Simulation summary

We ran PBE0 on trigonal BaSr<sub>2</sub>S<sub>3</sub> (barium strontium sulfide) (P-3m1, #164) and found that its theoretical bandgap energy is 3.94 eV.

We ran rev-vdW-DF2 on tetragonal YAsTe (P4/nmm, #129) and found that its theoretical bandgap energy is 0.00 eV.